Computed values

Au incorporated on the Cu sublattice (Au<sub>Cu</sub>) (site 2 of 2) in Cu<sub>3</sub>Sn [I4/mmm] (1 in 24) was studied in GAM (remark: doubtful: it includes the strain energy of another functional's geometry), where its substitution energy E<sub>sub</sub> equals 0.17 eV.
La<sub>4</sub>Ir<sub>4</sub>ZnPd<sub>3</sub> [P2/m] was studied in GGA-PBEsol, where its volume equals 18.7 Å^3/atom.
Within mBEEF, neutral Sc on the Pd site (Sc<sub>Pd</sub>) (next to 3 In and 6 Sc) in Sc<sub>3</sub>Pd<sub>2</sub>In<sub>4</sub> [P-6] (27-atom cell) is found to have a DOS within ~0.4 eV of E<sub>F</sub> of 0.513 states/eV per atom.
A neutral Al monovacancy (V<sub>Al</sub>) in LaInAl [Pnma] (24-atom cell) was studied in GGA-PBEsol, where its DOS within ~0.4 eV of E<sub>F</sub> equals 0.740 states/eV per atom.
Within HISS, an Al substitutional on Fe in Fe1 Ir1 Pt6 [C2/m] (1 in every 4 substituted) is found to have a DOS within ~0.4 eV of E<sub>F</sub> of 0.402 states/eV per atom, a spin polarization near the Fermi level of -3.69 %, a total magnetic moment per cell of 17.02 Bohr magnetons and a highest spin magnetic moment among all atomic sites of 3.904 Bohr magnetons.
Within PET-OMat-S (machine-learned potential), TiRh2Au6 [Immm] is found to have a compression modulus of 149 GPa.
The (110) surface of V2AuS4 [Imm2] (12.3 Å film) was studied in r²SCAN (remark: doubtful: the gap is so narrow that the bands may be crossed or inverted), where its theoretical minimum direct energy gap equals 0.260 eV.
Within rVV10, a sheet of SbAsTe<sub>3</sub> [Pnma] (2 layers) is found to have a theoretical energy band gap of 0.64 eV.
Within r²SCAN, SrLa<sub>3</sub>Mg<sub>2</sub> [P4/mmm] is found to have a unit cell dimension a of 4.026 angstrom, a c of 13.49 angstrom, a ρ of 4.198 g/cc, an average distance from each atom to its closest neighbor of 3.519 angstrom and an average nearest-neighbor distance around Mg (CN = 13) of 3.636 angstrom.
Rh substituting for Cu in SrCu2O2 [I41/amd] (1 in 12) was studied in WC (remark: doubtful: the moment doesn't fit the electron count, so bands are partly filled on this k-mesh), where its total magnetic moment per cell equals 1.34 Bohr magnetons and its highest spin magnetic moment among all atomic sites equals 0.703 Bohr magnetons.
Within PBEsol+SOC, Be incorporated on the Sn sublattice (Be<sub>Sn</sub>) in ilmenite-type zinc metastannate (1 in 8) is found to have a total magnetic moment per cell of 1.998 Bohr magnetons, a highest spin magnetic moment among all atomic sites of 0.252 Bohr magnetons and a maximum absolute m<sub>orb</sub> over all atomic sites of 0.008 Bohr magnetons.
Within TASK, the (001) surface of tolovkite (IrSbS) [P213] (6.0 Å film) is found to have an E<sub>vac</sub> − E<sub>CBM</sub> of 4.14 eV.